DFT results

Formula	Space group	System	Theory	Result
Y₂Rh₃PdIn₂	P3m1, no. 156	-	r2SCAN+SOC	DOS near EF (about ±0.4 eV) 0.582 states/eV per atom
Sn₅Ge₇	Cm, no. 8	In_Sn (site 2 of 5), 1 out of 10	HSE	DOS near EF (about ±0.4 eV) 0.132 states/eV per atom
TaSn₃S₈	P2/m, no. 10	-	r2SCAN-L	DOS near EF (about ±0.4 eV) 0.174 states/eV per atom
MnCoB2	Pmc21	neutral Mn-on-Co antisite, 32-atom cell	r2SCAN+rVV10	DOS near EF (about ±0.4 eV) 0.444 states/eV per atom; spin polarisation near the Fermi level -39.01 %; total magnetization of the cell 20.56 μ_B; largest atomic spin magnetic moment 2.345 μ_B